PBEsol, for the best-conducting or the mean polarisation run on SrPd3B2 [P6/mmm], wavelength: 532, thickness: 10 finished: energy of the first plasmon for the polarisation of highest conductivity or averaged over polarisations = 12.02 eV